{"formula": "Y3Zr2Sb3 (yttrium zirconium antimonide)", "sg": "P4/mmm", "case": "spin-orbit: if heavy", "xc": "the Boltzmann equation for a metal (r2SCAN, scaled by Ziman's formula, with PBEsol's spin-orbit correction)", "phonon-limited resistivity at 77 K by Ziman's formula in r2SCAN, with any correction for spin-orbit coupling [μΩ cm]": 7.86}
{"formula": "InZr4Te8", "sg": "P-3m1", "case": "spin-orbit: if heavy", "xc": "the Boltzmann equation for a metal (r2SCAN, scaled by Ziman's formula, with PBEsol's spin-orbit correction)", "phonon-limited resistivity at 77 K by Ziman's formula in r2SCAN, with any correction for spin-orbit coupling [μΩ cm]": 28.24}
{"formula": "Pt3Cu4Zn intermetallic", "sg": "Immm", "xc": "the Boltzmann equation for a metal (r2SCAN, scaled by Ziman's formula, with PBEsol's spin-orbit correction)", "phonon-limited resistivity at 77 K by Ziman's formula in r2SCAN, with any correction for spin-orbit coupling [μΩ cm]": 1.63}
{"formula": "PdGeTe4", "sg": "P2/m", "xc": "the Boltzmann equation for a metal (r2SCAN, scaled by Ziman's formula, with PBEsol's spin-orbit correction)", "phonon-limited resistivity at 77 K by Ziman's formula in r2SCAN, with any correction for spin-orbit coupling [μΩ cm]": 6.68}